Compound  Space group  Case  Method  Theoretical band gap [eV]
Zr4HfO10  No. 166  -  B3LYP+D3(BJ)-ATM  5.38
SnS2  -  sheet, +2% biaxial strain in its plane  HSEsol  2.40